First-principles data

Task: estimate the r2SCAN on HSE06 geometries result for C on O's site next to C on O's site in α-Al2O3 (R-3c) (charge +1, spin 1/2, about C1 symmetry, nucleus: Al with 5 O at 1.86 to 1.97 Å and 1 C at 2.04 Å, 2.78 Å from the atom with the most spin) (remark: the isotropic part lacks core polarization).
Answer: isotropic ²⁷Al hyperfine coupling a 114 MHz and axial ²⁷Al hyperfine coupling b (A∥ = a + 2b) 7.61 MHz